crystal  system  functional  center-to-ligand Ca-F separation [Å]  θ_F-Ca-F [°]
gaseous CaF2⁻  doublet, anion of: calcium difluoride  ωB97X-D3(BJ)  2.058  119
gaseous CaF2  name: calcium difluoride  ωB97X-D3(BJ)  2.013  152